{"formula": "HfTi5N4", "sg": "P-1", "case": "neutral Ti vacancy (site 2 of 3), 30-atom cell", "xc": "DFT-HSE06", "density of states within about 0.4 eV of the Fermi level [states/eV per atom]": 0.376}
{"formula": "NbCoTe2", "sg": "Cmce", "case": "free-standing 2D crystal, 2-layer-thick film", "xc": "HISS", "work function [eV]": 4.88}
{"formula": "Ba4GeTeI2", "sg": "P2/m", "case": "point defect N_Ge, sublattice concentration 1/4", "xc": "MACE-MPA-0 (machine-learned potential)", "substitution energy [eV]": 0.51}
{"formula": "(100) VCoNi2Si5 surface", "sg": "Imm2", "case": "film 7.6 angstroms in thickness", "xc": "DFT-r2SCAN", "surface energy [J/m2]": 1.79}